DFT results

DFT-r2SCAN run on tetragonal Hf5Cd4Al (P4/mmm) finished: E_f = -0.1 eV/atom
vdW-DF-C09 run on tetragonal Ir3Si (I4/mcm), +1.5% biaxial strain in the (001) plane finished: D(E) averaged from about 0.2 eV below to about 0.2 eV above EF = 0.685 states/eV per atom
SevenNet-0+D3(BJ) (machine-learned potential) run on CHN5O3 (Cc) finished: E_f = 0.0 eV/atom
DFT-PBEsol run on tetragonal NiAu8 (I4/mmm), +1% uniaxial strain along [100] finished: cell volume per atom = 16 Å^3/atom
r2SCAN+SOC run on tetragonal PdCuSn4 (P4/mmm) finished: D(E) averaged from about 0.2 eV below to about 0.2 eV above EF = 0.350 states/eV per atom
SevenNet-0 (machine-learned potential) run on orthorhombic Fe5Ni4Si3 (Imm2) finished: lowest Γ-point phonon frequency excluding acoustic modes (imaginary reported as negative) = -56.53 cm-1
HSEsol run on orthorhombic TaGeW2Si2 (Amm2) finished: calculated VBM–CBM gap = 0.0 eV
GAM run on monoclinic Mg2MnWO6 (P21/c), spins ferromagnetic finished: E_f = -1.9 eV/atom
DFT-r2SCAN run on ZrTaGaC (P3m1) finished: D(E) averaged from about 0.4 eV below to about 0.4 eV above EF = 0.311 states/eV per atom
DFT-PBEsol run on tetragonal IrCu2Ni (I4/mmm), -0.8% biaxial strain in the (100) plane finished: cell volume per atom = 12 Å^3/atom
DFT-HSE06 run on MoO2 (Pa-3) finished: maximum site-projected spin moment = 1.933 μB
PET-OMat-S (machine-learned potential) run on orthorhombic LiPAsN (I212121) finished: lowest Γ-point phonon frequency excluding acoustic modes (imaginary reported as negative) = -69.33 cm-1
vdW-DF-cx run on orthorhombic chlorine (Cmce), at 6 GPa (remark: doubtful) finished: harmonic mean of the directional hole effective masses = 2.316 mₑ
DFT (LDA) run on hexagonal NbMnIn (P63/mmc) finished: calculated VBM–CBM gap = 0.0 eV
DFT-HSE06 run on Ag2CdSnTe4 (I-42m), +1% uniaxial strain along [001] finished: lowest photon energy hν with α ≥ 10 μm⁻¹ = 1.461 eV, optical reflectivity at a wavelength of 589 nm = 28.17 %, index of refraction n for 589 nm light = 2.913, imaginary part of the refractive index at 589 nm = 0.954, index of refraction n for 193 nm light = 1.633, imaginary part of the refractive index at 193 nm = 2.020
r2SCAN+SOC run on rhombohedral BaPdCuGa (R3m) finished: D(E) averaged from about 0.2 eV below to about 0.2 eV above EF = 0.611 states/eV per atom